compound  space group  functional  remark  calculated band gap Eg [eV]
lead hafnium oxide PbHf2O5  P-1, no. 2  HSE06  -  3.81
Ga18PdLa6Ca5O6S36  P1, no. 1  HSE06  -  2.46
Bi3SbS6  Pmc2_1, no. 26  HSE06  -  1.82
CsLa2ThSb2Te2  R-3m  r2SCAN+rVV10  -  0.00
Rb2MgI2Cl2  I4/mmm  HSE06  -  4.65
ordered Ba0.5Sr0.5O2  P4/mmm, no. 123  HSE06  -  4.08
Be2GeSiN4  I-4, no. 82  DD-r2SCANH with spin-orbit coupling  -  5.57
strontium cadmium arsenide Sr2Cd2As3  C2/m, no. 12  HSE06 with spin-orbit coupling  -  0.77
Sm2Ge2O7  Fd-3m, no. 227  HSE06  4f levels left out  4.66
Ga3AsTe3  R3m, no. 160  HSE06  -  1.45
magnesium cadmium arsenide Mg2CdAs2  P6_3mc, no. 186  HSE06  -  0.84
rhodium tin fluoride RhSnF7  C222_1, no. 20  HSE06  -  3.46